DFT results

the reaction Ti(CH3CH(CH3)O)4(NH3)* → Ti(CH3CH(CH3)O)3(NH3)* + CH3CH(CH3)O* on N/Ti-terminated TiN(100) was studied in harmonic transition-state theory on RPBE//rev-vdW-DF2 (remark: a lower minimum than the products' lies just after the saddle), where its log10 of the backward rate constant in s⁻¹ (300 °C, per site at unit coverages) equals 3.7.